1. α-cristobalite SiO2(101) surface with a single-silanol density of 4.9 nm⁻², reaction O-Fe(C5H5)* + N2H4 → O-Fe(NHNH2)* + CpH (co-reactant's ligand exchange; following O-H* + FeCp2 → O-Fe(C5H5)* + CpH; the grafted Fe is bonded to one O and one OH of the surface), in-plane supercell area 1.63 nm²: transition-state theory on ωB97M-V//r2SCAN+rVV10 (remark: r2SCAN+rVV10 missed its lab check on barriers; a lower path may exist; the products lie above the transition state) lg(k/s⁻¹), adsorbed state → TS, at 400 °C 0.6